First-principles data

r2SCAN predicts that Ti6PdAs2 in P-62m has an imaginary dielectric function ε2 (interband only) at 0.5 eV of 53, an imaginary dielectric function ε2 (interband only) at 0.75 eV of 41, an imaginary dielectric function ε2 (interband only) at 1 eV of 36, an imaginary dielectric function ε2 (interband only) at 1.25 eV of 43, an imaginary dielectric function ε2 (interband only) at 1.5 eV of 33 and an imaginary dielectric function ε2 (interband only) at 2 eV of 22.

r2SCAN gives Ta14NbIr in Cmmm an imaginary dielectric function ε2 (interband only) at 0.5 eV of 118, an imaginary dielectric function ε2 (interband only) at 0.75 eV of 41, an imaginary dielectric function ε2 (interband only) at 1 eV of 22, an imaginary dielectric function ε2 (interband only) at 1.25 eV of 19, an imaginary dielectric function ε2 (interband only) at 1.5 eV of 19 and an imaginary dielectric function ε2 (interband only) at 2 eV of 16.

r2SCAN gives SrSc2Zn9 in R-3m an imaginary dielectric function ε2 (interband only) at 3 eV of 15 and an imaginary dielectric function ε2 (interband only) at 5 eV of 6.7.

r2SCAN gives Sc2AuAl in Amm2 an imaginary dielectric function ε2 (interband only) at 3 eV of 9.2 and an imaginary dielectric function ε2 (interband only) at 5 eV of 6.8.

r2SCAN predicts that Pd2InGe in P2_1/m has an imaginary dielectric function ε2 (interband only) at 3 eV of 9.8 and an imaginary dielectric function ε2 (interband only) at 5 eV of 6.6.

r2SCAN gives SrYIn2 in P4/mmm an imaginary dielectric function ε2 (interband only) at 3 eV of 8.4 and an imaginary dielectric function ε2 (interband only) at 5 eV of 5.3.

r2SCAN predicts that Ni4IrPt4 in I4/mmm has an imaginary dielectric function ε2 (interband only) at 3 eV of 12 and an imaginary dielectric function ε2 (interband only) at 5 eV of 5.4.

r2SCAN predicts that Sr2Ga3Si2 in C2/m has an imaginary dielectric function ε2 (interband only) at 0.5 eV of 31, an imaginary dielectric function ε2 (interband only) at 0.75 eV of 20, an imaginary dielectric function ε2 (interband only) at 1 eV of 20, an imaginary dielectric function ε2 (interband only) at 1.25 eV of 16, an imaginary dielectric function ε2 (interband only) at 1.5 eV of 18 and an imaginary dielectric function ε2 (interband only) at 2 eV of 18.

r2SCAN predicts that ScHf2NbC4 in P2/m has an imaginary dielectric function ε2 (interband only) at 0.5 eV of 34, an imaginary dielectric function ε2 (interband only) at 0.75 eV of 29, an imaginary dielectric function ε2 (interband only) at 1 eV of 23, an imaginary dielectric function ε2 (interband only) at 1.25 eV of 21, an imaginary dielectric function ε2 (interband only) at 1.5 eV of 19 and an imaginary dielectric function ε2 (interband only) at 2 eV of 16.

r2SCAN predicts that Dy2Pd2Pb in P4/mbm has an imaginary dielectric function ε2 (interband only) at 3 eV of 15 and an imaginary dielectric function ε2 (interband only) at 5 eV of 6.6.

r2SCAN predicts that Ni7Ge in Fm-3m has an imaginary dielectric function ε2 (interband only) at 0.5 eV of 143, an imaginary dielectric function ε2 (interband only) at 0.75 eV of 81, an imaginary dielectric function ε2 (interband only) at 1 eV of 55, an imaginary dielectric function ε2 (interband only) at 1.25 eV of 40, an imaginary dielectric function ε2 (interband only) at 1.5 eV of 34 and an imaginary dielectric function ε2 (interband only) at 2 eV of 19.

r2SCAN predicts that SrMgInAl2 in Imm2 has an imaginary dielectric function ε2 (interband only) at 0.5 eV of 15, an imaginary dielectric function ε2 (interband only) at 0.75 eV of 18, an imaginary dielectric function ε2 (interband only) at 1 eV of 25, an imaginary dielectric function ε2 (interband only) at 1.25 eV of 23, an imaginary dielectric function ε2 (interband only) at 1.5 eV of 25 and an imaginary dielectric function ε2 (interband only) at 2 eV of 31.

r2SCAN predicts that YAlSi in P-6m2 has an imaginary dielectric function ε2 (interband only) at 0.5 eV of 60, an imaginary dielectric function ε2 (interband only) at 0.75 eV of 56, an imaginary dielectric function ε2 (interband only) at 1 eV of 37, an imaginary dielectric function ε2 (interband only) at 1.25 eV of 29, an imaginary dielectric function ε2 (interband only) at 1.5 eV of 26 and an imaginary dielectric function ε2 (interband only) at 2 eV of 32.

r2SCAN predicts that double perovskite Sr2MgOsO6 has an imaginary dielectric function ε2 (interband only) at 3 eV of 5.8 and an imaginary dielectric function ε2 (interband only) at 5 eV of 1.1.

r2SCAN predicts that Hf2Zr3Zn3 in Immm has an imaginary dielectric function ε2 (interband only) at 0.5 eV of 64, an imaginary dielectric function ε2 (interband only) at 0.75 eV of 41, an imaginary dielectric function ε2 (interband only) at 1 eV of 35, an imaginary dielectric function ε2 (interband only) at 1.25 eV of 35, an imaginary dielectric function ε2 (interband only) at 1.5 eV of 29 and an imaginary dielectric function ε2 (interband only) at 2 eV of 23.

r2SCAN gives NiIrSi2 in Pmm2 an imaginary dielectric function ε2 (interband only) at 0.5 eV of 3.4, an imaginary dielectric function ε2 (interband only) at 0.75 eV of 7.8, an imaginary dielectric function ε2 (interband only) at 1 eV of 17, an imaginary dielectric function ε2 (interband only) at 1.25 eV of 19, an imaginary dielectric function ε2 (interband only) at 1.5 eV of 17 and an imaginary dielectric function ε2 (interband only) at 2 eV of 16.

r²SCAN+rVV10 predicts that NdBi in Fm-3m has an imaginary dielectric function ε2 (interband only) at 0.5 eV of 4.1, an imaginary dielectric function ε2 (interband only) at 0.75 eV of 12, an imaginary dielectric function ε2 (interband only) at 1 eV of 17, an imaginary dielectric function ε2 (interband only) at 1.25 eV of 14, an imaginary dielectric function ε2 (interband only) at 1.5 eV of 13 and an imaginary dielectric function ε2 (interband only) at 2 eV of 12.

r2SCAN gives Ta3V8Al in R3m an imaginary dielectric function ε2 (interband only) at 0.5 eV of 94, an imaginary dielectric function ε2 (interband only) at 0.75 eV of 64, an imaginary dielectric function ε2 (interband only) at 1 eV of 46, an imaginary dielectric function ε2 (interband only) at 1.25 eV of 35, an imaginary dielectric function ε2 (interband only) at 1.5 eV of 29 and an imaginary dielectric function ε2 (interband only) at 2 eV of 31.

r2SCAN predicts that La2Au2In3 in C2/m has an imaginary dielectric function ε2 (interband only) at 0.5 eV of 73, an imaginary dielectric function ε2 (interband only) at 0.75 eV of 55, an imaginary dielectric function ε2 (interband only) at 1 eV of 39, an imaginary dielectric function ε2 (interband only) at 1.25 eV of 29, an imaginary dielectric function ε2 (interband only) at 1.5 eV of 25 and an imaginary dielectric function ε2 (interband only) at 2 eV of 19.

r2SCAN predicts that Sc2Pd2Al in Immm has an imaginary dielectric function ε2 (interband only) at 3 eV of 10 and an imaginary dielectric function ε2 (interband only) at 5 eV of 9.8.

r2SCAN predicts that Sr3Pt8Bi in R3m has an imaginary dielectric function ε2 (interband only) at 0.5 eV of 74, an imaginary dielectric function ε2 (interband only) at 0.75 eV of 57, an imaginary dielectric function ε2 (interband only) at 1 eV of 37, an imaginary dielectric function ε2 (interband only) at 1.25 eV of 23, an imaginary dielectric function ε2 (interband only) at 1.5 eV of 20 and an imaginary dielectric function ε2 (interband only) at 2 eV of 20.

r2SCAN predicts that Li2AuBi in F-43m has an imaginary dielectric function ε2 (interband only) at 3 eV of 16 and an imaginary dielectric function ε2 (interband only) at 5 eV of 6.0.

r2SCAN predicts that Sr2Au7Ge in P-4m2 has an imaginary dielectric function ε2 (interband only) at 0.5 eV of 96, an imaginary dielectric function ε2 (interband only) at 0.75 eV of 56, an imaginary dielectric function ε2 (interband only) at 1 eV of 29, an imaginary dielectric function ε2 (interband only) at 1.25 eV of 25, an imaginary dielectric function ε2 (interband only) at 1.5 eV of 18 and an imaginary dielectric function ε2 (interband only) at 2 eV of 12.

r2SCAN predicts that PtSnP in P2_1/c has an imaginary dielectric function ε2 (interband only) at 0.5 eV of 3.1, an imaginary dielectric function ε2 (interband only) at 0.75 eV of 7.0, an imaginary dielectric function ε2 (interband only) at 1 eV of 12, an imaginary dielectric function ε2 (interband only) at 1.25 eV of 18, an imaginary dielectric function ε2 (interband only) at 1.5 eV of 16 and an imaginary dielectric function ε2 (interband only) at 2 eV of 17.

r2SCAN gives ZrAlB4 in P6/mmm an imaginary dielectric function ε2 (interband only) at 3 eV of 14 and an imaginary dielectric function ε2 (interband only) at 5 eV of 9.7.

r2SCAN gives ScPd12In3 in P4/mmm an imaginary dielectric function ε2 (interband only) at 0.5 eV of 88, an imaginary dielectric function ε2 (interband only) at 0.75 eV of 38, an imaginary dielectric function ε2 (interband only) at 1 eV of 25, an imaginary dielectric function ε2 (interband only) at 1.25 eV of 21, an imaginary dielectric function ε2 (interband only) at 1.5 eV of 26 and an imaginary dielectric function ε2 (interband only) at 2 eV of 32.

r2SCAN predicts that Zr4GeC2 in Cmcm has an imaginary dielectric function ε2 (interband only) at 0.5 eV of 40, an imaginary dielectric function ε2 (interband only) at 0.75 eV of 24, an imaginary dielectric function ε2 (interband only) at 1 eV of 24, an imaginary dielectric function ε2 (interband only) at 1.25 eV of 22, an imaginary dielectric function ε2 (interband only) at 1.5 eV of 15 and an imaginary dielectric function ε2 (interband only) at 2 eV of 14.

r2SCAN predicts that ZrTi3As2P2 in P3m1 has an imaginary dielectric function ε2 (interband only) at 0.5 eV of 46, an imaginary dielectric function ε2 (interband only) at 0.75 eV of 40, an imaginary dielectric function ε2 (interband only) at 1 eV of 34, an imaginary dielectric function ε2 (interband only) at 1.25 eV of 28, an imaginary dielectric function ε2 (interband only) at 1.5 eV of 24 and an imaginary dielectric function ε2 (interband only) at 2 eV of 20.

r²SCAN+rVV10 predicts that Tl8HgS4 in R-3m has an imaginary dielectric function ε2 (interband only) at 0.5 eV of 1.6, an imaginary dielectric function ε2 (interband only) at 0.75 eV of 1.7, an imaginary dielectric function ε2 (interband only) at 1 eV of 3.0, an imaginary dielectric function ε2 (interband only) at 1.25 eV of 5.8, an imaginary dielectric function ε2 (interband only) at 1.5 eV of 8.1 and an imaginary dielectric function ε2 (interband only) at 2 eV of 13.

r2SCAN gives Zr2Zn3Al in Fmmm an imaginary dielectric function ε2 (interband only) at 3 eV of 11 and an imaginary dielectric function ε2 (interband only) at 5 eV of 11.

r2SCAN gives Mg3Ge2 in P4_32_12 an imaginary dielectric function ε2 (interband only) at 3 eV of 19 and an imaginary dielectric function ε2 (interband only) at 5 eV of 4.8.

r2SCAN gives Zr3AuIn2 in P4/mmm an imaginary dielectric function ε2 (interband only) at 0.5 eV of 56, an imaginary dielectric function ε2 (interband only) at 0.75 eV of 50, an imaginary dielectric function ε2 (interband only) at 1 eV of 38, an imaginary dielectric function ε2 (interband only) at 1.25 eV of 27, an imaginary dielectric function ε2 (interband only) at 1.5 eV of 18 and an imaginary dielectric function ε2 (interband only) at 2 eV of 14.